Calculated properties

| Compound | Space group | Case | Functional | Result |
|---|---|---|---|---|
| SnPb₂SSe₂ | P3̄m1 | +2% (101̄0) biaxial strain, out-of-plane dimension fixed | HISS | theoretical direct band gap 0.656 eV; strain energy per atom 8.730 meV atom⁻¹; half-trace of the in-plane stress tensor (compression negative) 2.430 GPa |
| nickel monoxide (NiO) | R3̄m | -0.75% uniaxial deformation along [112̄0] | MS0 | net magnetization 0.00 μB/atom |
| GeSi₆C | R3m | at p = 10 GPa | HSE12s+SOC | density of states N(E) averaged over approximately E_F ± 0.2 eV 0.017 states/eV per atom |
| Ni₁₀PtFe | C2/m | - | r²SCAN | V/N 11.1 Å³/atom |